Ba3SbP (P21/c) was studied in r2SCAN+rVV10, where its compression modulus equals 28 GPa.